DFT results

Q: What does PET-OMat-S (machine-learned potential) give for Co$_6$CrY in #123?
A: The elastic stiffness c44 is 77.76 GPa, the isotropic Poisson ratio (VRH) is 0.279, the longitudinal sound velocity v$_l$ (polycrystalline) is 4.962 km s⁻¹, the isotropic aggregate V$_S$ is 2.748 km s⁻¹ and the elastic Debye temperature θ$_D$ is 394.0 K.

Task: estimate the PET-OMAD-S (machine-learned potential) result for GaIn$_2$Mg$_3$Ba$_3$ in #189.
Answer: elastic stiffness c44 21.26 GPa, isotropic Poisson ratio (VRH) 0.333, longitudinal sound velocity v$_l$ (polycrystalline) 2.915 km s⁻¹, isotropic aggregate V$_S$ 1.459 km s⁻¹ and elastic Debye temperature θ$_D$ 154.4 K

Task: estimate the PET-OMat-S (machine-learned potential) result for Ni$_2$TaW$_5$ in #115.
Answer: elastic stiffness c44 71.98 GPa, isotropic Poisson ratio (VRH) 0.317, longitudinal sound velocity v$_l$ (polycrystalline) 4.956 km s⁻¹, isotropic aggregate V$_S$ 2.566 km s⁻¹ and elastic Debye temperature θ$_D$ 345.6 K

Q: What does PET-OMat-S (machine-learned potential) give for Rh$_2$TiSc in #123?
A: The elastic stiffness c44 is 55.43 GPa, the isotropic Poisson ratio (VRH) is 0.330, the longitudinal sound velocity v$_l$ (polycrystalline) is 5.381 km s⁻¹, the isotropic aggregate V$_S$ is 2.709 km s⁻¹ and the elastic Debye temperature θ$_D$ is 358.8 K.

Q: What does CHGNet 0.3.0 (machine-learned potential) give for CoGaF$_6$ in #148?
A: The elastic stiffness c44 is 26.62 GPa, the isotropic Poisson ratio (VRH) is 0.284, the longitudinal sound velocity v$_l$ (polycrystalline) is 3.903 km s⁻¹, the isotropic aggregate V$_S$ is 2.143 km s⁻¹ and the elastic Debye temperature θ$_D$ is 307.0 K.

Task: estimate the MACE-MPA-0 (machine-learned potential) result for FeZn$_3$S$_4$ in #121.
Answer: elastic stiffness c44 38.10 GPa, isotropic Poisson ratio (VRH) 0.338, longitudinal sound velocity v$_l$ (polycrystalline) 5.104 km s⁻¹, isotropic aggregate V$_S$ 2.523 km s⁻¹ and elastic Debye temperature θ$_D$ 310.7 K

Task: estimate the optPBE-vdW result for LiTiIrSn in F-43m.
Answer: elastic stiffness c44 88.55 GPa, isotropic Poisson ratio (VRH) 0.303, longitudinal sound velocity v$_l$ (polycrystalline) 4.844 km s⁻¹, isotropic aggregate V$_S$ 2.573 km s⁻¹ and elastic Debye temperature θ$_D$ 340.9 K

Q: What does MACE-MPA-0 (machine-learned potential) give for CoNi3Cu4 in P4mm?
A: The elastic stiffness c44 is 99.88 GPa, the isotropic Poisson ratio (VRH) is 0.308, the longitudinal sound velocity v$_l$ (polycrystalline) is 5.350 km s⁻¹, the isotropic aggregate V$_S$ is 2.816 km s⁻¹ and the elastic Debye temperature θ$_D$ is 415.6 K.

Task: estimate the MACE-MPA-0 (machine-learned potential) result for Mn7NiN2 in P4/mmm.
Answer: elastic stiffness c44 96.36 GPa, isotropic Poisson ratio (VRH) 0.212, longitudinal sound velocity v$_l$ (polycrystalline) 6.163 km s⁻¹, isotropic aggregate V$_S$ 3.726 km s⁻¹ and elastic Debye temperature θ$_D$ 560.5 K

Q: What does DFT-PBEsol give for MnSnCl6 in P312 (on the lattice of MgSnCl6)?
A: The elastic stiffness c44 is 20.12 GPa, the maximum site-projected spin moment is 4.338 μB, the isotropic Poisson ratio (VRH) is 0.281, the longitudinal sound velocity v$_l$ (polycrystalline) is 4.166 km s⁻¹, the isotropic aggregate V$_S$ is 2.298 km s⁻¹ and the elastic Debye temperature θ$_D$ is 268.7 K.

Q: What does MACE-MPA-0 (machine-learned potential) give for YLi$_2$NaP$_2$ in #164 (constrained to the NaLi$_2$AcP$_2$ lattice)?
A: The elastic stiffness c44 is 29.44 GPa, the isotropic Poisson ratio (VRH) is 0.062, the longitudinal sound velocity v$_l$ (polycrystalline) is 4.697 km s⁻¹, the isotropic aggregate V$_S$ is 3.209 km s⁻¹ and the elastic Debye temperature θ$_D$ is 380.1 K.

Q: What does MACE-MPA-0+D3(BJ) (machine-learned potential) give for In$_4$HgAs$_4$Te in #160?
A: The elastic stiffness c44 is 11.35 GPa, the isotropic Poisson ratio (VRH) is 0.368, the longitudinal sound velocity v$_l$ (polycrystalline) is 3.515 km s⁻¹, the isotropic aggregate V$_S$ is 1.604 km s⁻¹ and the elastic Debye temperature θ$_D$ is 173.2 K.

Task: estimate the MACE-MPA-0 (machine-learned potential) result for NiMoTi$_2$ in #123 (constrained to the Ti$_2$MoPd lattice).
Answer: elastic stiffness c44 34.08 GPa, isotropic Poisson ratio (VRH) 0.333, longitudinal sound velocity v$_l$ (polycrystalline) 5.064 km s⁻¹, isotropic aggregate V$_S$ 2.536 km s⁻¹ and elastic Debye temperature θ$_D$ 337.1 K

Task: estimate the DFT-PBEsol result for Ag$_5$Mg$_4$Sr in #123.
Answer: elastic stiffness c44 29.90 GPa, isotropic Poisson ratio (VRH) 0.325, longitudinal sound velocity v$_l$ (polycrystalline) 3.838 km s⁻¹, isotropic aggregate V$_S$ 1.954 km s⁻¹ and elastic Debye temperature θ$_D$ 241.7 K

Task: estimate the DFT-PBEsol result for fluorite-type In$_2$Au.
Answer: elastic stiffness c44 24.80 GPa, isotropic Poisson ratio (VRH) 0.357, longitudinal sound velocity v$_l$ (polycrystalline) 3.132 km s⁻¹, isotropic aggregate V$_S$ 1.475 km s⁻¹ and elastic Debye temperature θ$_D$ 173.1 K
In experiments on it, the Debye temperature is 187 K.

Q: What does PET-MAD-S 1.6 (machine-learned potential) give for Li2PbF6 in R3?
A: The elastic stiffness c44 is 19.01 GPa, the isotropic Poisson ratio (VRH) is 0.243, the longitudinal sound velocity v$_l$ (polycrystalline) is 3.437 km s⁻¹, the isotropic aggregate V$_S$ is 2.003 km s⁻¹ and the elastic Debye temperature θ$_D$ is 285.9 K.

Q: What does PET-OMat-S (machine-learned potential) give for GeSi$_2$C$_2$Sn in #119?
A: The elastic stiffness c44 is 96.73 GPa, the isotropic Poisson ratio (VRH) is 0.237, the theoretical Vickers hardness (H$_v$, empirical model) is 10.84 GPa, the longitudinal sound velocity v$_l$ (polycrystalline) is 6.592 km s⁻¹, the isotropic aggregate V$_S$ is 3.869 km s⁻¹ and the elastic Debye temperature θ$_D$ is 510.2 K.

Task: estimate the SevenNet-0 (machine-learned potential) result for BiPdBaO$_6$ in #149.
Answer: elastic stiffness c44 30.26 GPa, isotropic Poisson ratio (VRH) 0.335, longitudinal sound velocity v$_l$ (polycrystalline) 4.412 km s⁻¹, isotropic aggregate V$_S$ 2.199 km s⁻¹ and elastic Debye temperature θ$_D$ 285.9 K

Q: What does MACE-MPA-0 (machine-learned potential) give for MgCePO in #166?
A: The elastic stiffness c44 is 56.81 GPa, the isotropic Poisson ratio (VRH) is 0.256, the longitudinal sound velocity v$_l$ (polycrystalline) is 5.538 km s⁻¹, the isotropic aggregate V$_S$ is 3.173 km s⁻¹ and the elastic Debye temperature θ$_D$ is 393.5 K.

Q: What does PET-MAD-S 1.6 (machine-learned potential) give for Pt$_4$Mo in #139?
A: The elastic stiffness c44 is 67.90 GPa, the isotropic Poisson ratio (VRH) is 0.335, the longitudinal sound velocity v$_l$ (polycrystalline) is 4.237 km s⁻¹, the isotropic aggregate V$_S$ is 2.113 km s⁻¹ and the elastic Debye temperature θ$_D$ is 284.3 K.

Q: What does MACE-MPA-0+D3(BJ) (machine-learned potential) give for Al6MoO12 in R-3?
A: The elastic stiffness c44 is 132.8 GPa, the isotropic Poisson ratio (VRH) is 0.293, the longitudinal sound velocity v$_l$ (polycrystalline) is 9.198 km s⁻¹, the isotropic aggregate V$_S$ is 4.976 km s⁻¹ and the elastic Debye temperature θ$_D$ is 790.6 K.

Task: estimate the PET-MAD-S 1.6 (machine-learned potential) result for NbYGe in #139.
Answer: elastic stiffness c44 70.36 GPa and isotropic Poisson ratio (VRH) 0.253

Task: estimate the SevenNet-l3i5 (machine-learned potential) result for Mg$_2$Co$_3$Ti$_2$ in #160.
Answer: elastic stiffness c44 24.96 GPa, isotropic Poisson ratio (VRH) 0.399, longitudinal sound velocity v$_l$ (polycrystalline) 4.910 km s⁻¹, isotropic aggregate V$_S$ 2.014 km s⁻¹ and elastic Debye temperature θ$_D$ 279.3 K

Task: estimate the MACE-MPA-0 (machine-learned potential) result for VTi2Si2C5 in P3m1.
Answer: elastic stiffness c44 50.48 GPa, isotropic Poisson ratio (VRH) 0.306, longitudinal sound velocity v$_l$ (polycrystalline) 7.955 km s⁻¹, isotropic aggregate V$_S$ 4.203 km s⁻¹ and elastic Debye temperature θ$_D$ 615.7 K

Task: estimate the MACE-MPA-0 (machine-learned potential) result for Ni$_2$PdLa$_3$ in #123.
Answer: elastic stiffness c44 3.99 GPa, isotropic Poisson ratio (VRH) 0.426, longitudinal sound velocity v$_l$ (polycrystalline) 3.041 km s⁻¹, isotropic aggregate V$_S$ 1.092 km s⁻¹ and elastic Debye temperature θ$_D$ 129.3 K

Q: What does PET-OMat-S (machine-learned potential) give for Ni$_2$SrO$_6$ in #162 (constrained to the SrPt$_2$O$_6$ lattice)?
A: The elastic stiffness c44 is 37.20 GPa, the isotropic Poisson ratio (VRH) is 0.212, the longitudinal sound velocity v$_l$ (polycrystalline) is 4.317 km s⁻¹, the isotropic aggregate V$_S$ is 2.609 km s⁻¹ and the elastic Debye temperature θ$_D$ is 351.3 K.

Task: estimate the PET-OMat-S (machine-learned potential) result for AgCu4S4 in P-3m1.
Answer: elastic stiffness c44 9.27 GPa, isotropic Poisson ratio (VRH) 0.417, longitudinal sound velocity v$_l$ (polycrystalline) 4.325 km s⁻¹, isotropic aggregate V$_S$ 1.635 km s⁻¹ and elastic Debye temperature θ$_D$ 214.0 K

Task: estimate the BEEF-vdW result for NiMoNb$_2$ in #225.
Answer: elastic stiffness c44 75.72 GPa, isotropic Poisson ratio (VRH) 0.363, longitudinal sound velocity v$_l$ (polycrystalline) 5.539 km s⁻¹, isotropic aggregate V$_S$ 2.565 km s⁻¹ and elastic Debye temperature θ$_D$ 341.9 K

Q: What does PET-OMat-S+D3(BJ) (machine-learned potential) give for ordered In$_{0.75}$Ga$_{0.25}$N in #121?
A: The elastic stiffness c44 is 92.52 GPa, the isotropic Poisson ratio (VRH) is 0.293, the theoretical Vickers hardness (H$_v$, empirical model) is 9.872 GPa, the longitudinal sound velocity v$_l$ (polycrystalline) is 5.778 km s⁻¹, the isotropic aggregate V$_S$ is 3.125 km s⁻¹ and the elastic Debye temperature θ$_D$ is 425.0 K.

Q: What does PET-OMat-S (machine-learned potential) give for TaTiVO$_6$ in #102?
A: The elastic stiffness c44 is 49.26 GPa, the isotropic Poisson ratio (VRH) is 0.337, the longitudinal sound velocity v$_l$ (polycrystalline) is 7.109 km s⁻¹, the isotropic aggregate V$_S$ is 3.524 km s⁻¹ and the elastic Debye temperature θ$_D$ is 525.6 K.

Q: What does PBEsol+D3(BJ) give for LuOH in F-43m?
A: The elastic stiffness c44 is 78.41 GPa, the isotropic Poisson ratio (VRH) is 0.265, the longitudinal sound velocity v$_l$ (polycrystalline) is 5.221 km s⁻¹, the isotropic aggregate V$_S$ is 2.951 km s⁻¹ and the elastic Debye temperature θ$_D$ is 439.7 K.

Q: What does MACE-MPA-0 (machine-learned potential) give for CaBaPH in #186?
A: The elastic stiffness c44 is 27.17 GPa, the isotropic Poisson ratio (VRH) is 0.271, the longitudinal sound velocity v$_l$ (polycrystalline) is 4.463 km s⁻¹, the isotropic aggregate V$_S$ is 2.501 km s⁻¹ and the elastic Debye temperature θ$_D$ is 277.6 K.